Calculated properties

crystal	system	functional	remark	¹⁷O quadrupole coupling constant (C_Q) [MHz]
InGaZnO4 in a low-density amorphous state at 5.53 g/cm³	O atom (bonded to 4 In at 2.11 to 2.56 Å), defect-free, quenched sample 5	LAK on r²SCAN geometries	such values missed their lab check; a learned potential made the glass	2.01